Computed values

Crystal  Space group  System  Functional  Remark  Result
ordered PtS0.2Se1.8  P3m1  neutral selenium vacancy defect (site 2 of 9), 60-atom supercell  DFT (LDA)  -  density of electronic states g(E) within roughly 0.4 eV on either side of the Fermi level 0.270 states/eV per atom
AgBi6Pt  R-3  -  DFT (r2SCAN)  doubtful  density of electronic states g(E) within roughly 0.4 eV on either side of the Fermi level 0.463 states/eV per atom
SrAg9Zn3  C2/m  neutral O interstitial, 26-atom cell  vdW-DF3-opt2  -  density of electronic states g(E) within roughly 0.4 eV on either side of the Fermi level 0.311 states/eV per atom
B2NiTi2  P4/mbm  cobalt dopant on a nickel site, 1 of 8 replaced  AM05  -  density of electronic states g(E) within roughly 0.4 eV on either side of the Fermi level 0.613 states/eV per atom
CoCrGe  P63/mmc  -  hybrid DFT (HSE06)  -  density of electronic states g(E) within roughly 0.4 eV on either side of the Fermi level 0.338 states/eV per atom; electron spin polarization in an energy window around E_F 29.27 %; max. atomic spin moment m_s 2.953 μ_B
As2Hf3Sb2Zr  P3m1  neutral antisite antimony on the arsenic sublattice (next to 6 Hf), 32-atom supercell  DFT (PBEsol)  -  density of electronic states g(E) within roughly 0.4 eV on either side of the Fermi level 0.287 states/eV per atom
Ca2Cu4MgSi3  C222  yttrium dopant on a calcium site, 1 of 6 replaced  DFT (PBEsol)  -  density of electronic states g(E) within roughly 0.4 eV on either side of the Fermi level 0.418 states/eV per atom
Bi4Rh4Sr3  I-42m  copper dopant on a rhodium site, 1 of 12 replaced  DFT (PBEsol)  -  density of electronic states g(E) within roughly 0.4 eV on either side of the Fermi level 0.759 states/eV per atom; net μ_spin per cell 0.000 μ_B; max. atomic spin moment m_s 0.000 μ_B
CoIr2W  Amm2  indium dopant on an iridium site (site 3 of 3), 1 of 16 replaced  BEEF-vdW  -  density of electronic states g(E) within roughly 0.4 eV on either side of the Fermi level 0.665 states/eV per atom; electron spin polarization in an energy window around E_F 2.52 %; max. atomic spin moment m_s 1.009 μ_B
ordered Zr0.5Ti0.5Zn2  F-43m  nickel dopant on a zinc site, 1 of 16 replaced  DFT (r2SCAN)  -  density of electronic states g(E) within roughly 0.4 eV on either side of the Fermi level 0.462 states/eV per atom; electron spin polarization in an energy window around E_F 5.12 %; max. atomic spin moment m_s 1.502 μ_B
Ga2Zr  Cmmm  hafnium dopant on a zirconium site, with 12.5% hafnium  DFT (PBEsol)  doubtful: the k-mesh, or the interpolation on it, may be too coarse  density of electronic states g(E) within roughly 0.4 eV on either side of the Fermi level 0.348 states/eV per atom
YPdGa  Pnma  -  hybrid DFT (HSE06)  -  density of electronic states g(E) within roughly 0.4 eV on either side of the Fermi level 0.474 states/eV per atom